Calculated properties

In4GaSb5 (I-4) / PET-MAD-S 1.6 (machine-learned potential) (remark: without LO-TO splitting) / highest optical phonon frequency at Γ 197 1/cm
PdAl2 (Fm-3m) / WC (remark: doubtful) / near-Fermi-level density of states (DOS, window half-width ≈ 0.4 eV) 0.342 states/eV per atom
BaO (F-43m) / HSE06 / computed Eg 3.55 eV; vs expt.: BaO (rocksalt, Fm-3m): band gap = 4.0 eV
ordered ScTe0.5S0.5 (R3m, rhombohedral), -2% biaxial strain in the (11-20) plane / PBEsol / computed Eg 0.00 eV